## adsorbate-free Ru(0001), Hf atom (bonded to 10 C and 2 Cl, and to Ru of the surface) of intact adsorbed HfCp2Cl2, coverage 0.99 per nm²
r2SCAN on r2SCAN+rVV10 geometries results
remark: at best metastable, as a reacted form is lower
Bader charge of Hf (ground state): 2.00 e
Bader charge of Hf (with the core hole, counting its charge): 1.71 e
adsorbate's gain of Bader electrons with the core hole (which overstates the charge transfer): 0.98

## AlN(0001) slab in which three of every four top aluminum atoms carry NH2 and the fourth carries NH3, reaction MoO2Br2 → MoO2Br2* (in which the surface's N-H bond parts), 1.00 nm² cell
r2SCAN+rVV10 results
remark: the polar slab has an unscreened field
N-H distance at the transition state (a bond that the reaction breaks): 1.40 Å
lower bound on the transition state's imaginary frequency: 990 cm-1

## gas-phase electron-impact dissociative ionization GeH3(CF3) + e⁻ → H⁺ + GeH2(CF3) + 2e⁻
CCSD(T)//ωB97X-D3(BJ) results
remark: not checked against measurements
thermochemical threshold energy at 0 K: 17.26 eV

## clean tungsten (110) surface, reaction HfCp(NMe2)3 → C11H22HfN3* + H* (by C-H scission; HfCp(NMe2)3 = (cyclopentadienyl)tris(dimethylamido)hafnium) at a full inhibitor layer of ethanethiol (bound by EtSH → C2H5S* + ½ H2; 6.1 per nm²), less one molecule per cell,, 1.48 nm² cell
optB88-vdW//r2SCAN+rVV10 results
remark: not checked against measurements
transition-state energy (relative to the separated reactants): 0.25 eV
activation barrier (from the adsorbed state): 0.83 eV
shift of the transition-state energy by the inhibitor (inhibited less uninhibited surface, each at its best site): 2.77 eV

## hydrogenated amorphous silicon carbonitride (SiCN:H) with 21% H (modelled as Si46N32C26H28), reaction Si-H + H2O → Si-OH + H2 of one molecule with one Si-H bond, at one 1.46 Å bond picked as typical, with the attacked Si bonded to 1 H and 3 N, and the leaving H to 1 Si
PBE0-D3(BJ) on r2SCAN+rVV10 geometries results
remark: barely checked against measurements; the glass is a bond-switching model; other bonds change too; this glass's gap and easiest reactions may be those of defects; probably about 0.2 eV too low, to judge by coupled cluster on molecules
activation barrier (from the molecule's lowest state beside the bond): 2.17 eV

## ordinary Si–O bond in the vicinity of the interface of amorphous SiO2 on amorphous InGaZnO4, 0.4 Å into the amorphous InGaZnO4 from interface 1, total charge 0, reaction: Si-O + H2 → Si-H + H-O
RPBE results
remark: one path at one site in one model; not checked against measurements
forward barrier: 1.58 eV
reverse barrier: 1.62 eV
reaction energy (final less initial state): -0.04 eV

## CF3 adsorbed on Rh(111)
RPBE//rev-vdW-DF2 results
remark: the same calculation in rev-vdW-DF2 missed its lab check
formation energy (against HF(g), CH4(g) and H2(g)): 2.98 eV

## O_i in a-Ga2O3, at a site where it rests at charge 0 as a peroxide ion, with O bonded to Ga at 1.97 Å, Ga at 2.01 Å, and O bonded to Ga at 1.88 Å, Ga at 2.12 Å
r2SCAN results
remark: a learned potential made the glass; not checked against measurements, and a related check on crystals missed; one site in one model
transition level above valence band (0/-2): 0.92 eV